Computed values

| Compound | Symmetry | System | Functional | Remark | Result |
|---|---|---|---|---|---|
| WMoRuNi | Pmm2 | - | DFT (PBEsol) | - | electronic DOS in a window of about ±0.2 eV centered on the Fermi energy 0.939 states/eV per atom; average electron speed at the Fermi level 3.469 10⁵ m/s; shear modulus (VRH average) 111.8 GPa; Hill-averaged Young's modulus 297.7 GPa; Drude ħω_p (rms average over x, y and z) 5.398 eV; ρ × λ (directional average) 7.399 10⁻¹⁶ Ω m² |
| SrMgPdSn2 | F222 | - | HISS | - | average volume per atom 25 Å³/atom |
| KHBr₂ | I4/mcm | - | r2SCAN+D3(BJ) | - | static εr 8 |
| SrBiS2Cl | C2/m | - | SevenNet-l3i5 (machine-learned potential) | - | formation energy from the elements -1.3 eV per atom |
| Ga₂KF₇ | Cmmm | - | MS-PBEl | doubtful | direction-averaged hole mass mh (harmonic mean) 3.909 m_0 |
| Zn₂SeTe | P3m1 | at 1 gigapascals | Stillinger-Weber (force field) | - | average volume per atom 25 Å³/atom |
| GeC | P4₂/mnm | fixed SiC cell | hybrid DFT (HSE06) | - | average distance from each atom to its closest neighbor 1.850 angstrom; mean distance d_avg of the 4 nearest atoms from the Ge site 1.881 angstrom |
| InSc₂Mg | Pmmm | - | HSE12s | without LO-TO splitting | top zone-centre optical mode 254 cm⁻¹ |